Computed values

| Crystal | Symmetry | Method | Enthalpy of formation [eV/atom] |
|---|---|---|---|
| Cs4Ag2SbP | Amm2 | r²SCAN+rVV10 | -0.47 |
| NiNCl2 | C2/m | r²SCAN+U+rVV10 | -0.77 |
| CsPuVSe4 | P21/m | r²SCAN+rVV10 | -1.39 |
| Zr9Ta4Pt | P63/mmc | r²SCAN | -0.16 |
| Ca3Pd4P4 | Pmmm | r²SCAN | -1.06 |
| Cs4Au2HBr | P2/m | r²SCAN+rVV10 | -0.66 |
| Rb2TlCu2F7 | I4/mmm | r²SCAN | -2.25 |
| ZnP2N4 | R-3 | r²SCAN | -0.57 |
| Au3In2Bi | Cmcm | r²SCAN | -0.19 |
| BaMg2Pb2 | P4/nmm | r²SCAN | -0.51 |
| Rh2Zn3 | P4/m | r²SCAN | -0.44 |
| Ca3RhSi3 | Cmcm | r²SCAN | -0.67 |
| Cs2SiB4O9 | C2 | r²SCAN | -2.67 |
| Bi2PtO4 | P4/ncc | r²SCAN | -1.05 |
| Tl2AgZnBr5 | Cmc21 | r²SCAN+rVV10 | -0.86 |
| Sr3Mg7Ag2 | R-3m | r²SCAN | -0.14 |
| Ta2VF12 | P-1 | r²SCAN+U+rVV10 | -3.41 |
| HfCoNiIn | F-43m | r²SCAN | -0.38 |
| K6CaI8 | Fm-3m | r²SCAN+rVV10 | -1.72 |
| CaAgF3 | Pnma | r²SCAN | -2.94 |
| Pd5Au5In2 | C2/m | r²SCAN | -0.32 |
| Mg4Au3Bi | R-3m | r²SCAN | -0.46 |
| FeCoIr2 | I-4m2 | r²SCAN | -0.02 |
| Ba2Ag2Zn15 | R-3m | r²SCAN | -0.15 |